First-principles data

We ran PBEsol on the (100) surface of Ga2Al3PAs4 (Imm2) (8.0 Å film) and found that its ionization energy is 5.27 eV.
We ran r²SCAN+rVV10 on a two-dimensional structure of VSnS₄ (Pmn2₁) (1-layer slab) (remark: doubtful) and found that its ionization energy is 6.25 eV.
We ran r²SCAN+SOC on the (100) surface plane of HgTlCl (P4/nmm) (4.4-Å-thick slab) and found that its ionization energy is 5.94 eV.
We ran MS0 on the (010) surface plane of CsMgInAs₂ (C2/m) (8.8-Å-thick slab) and found that its ionization energy is 3.73 eV.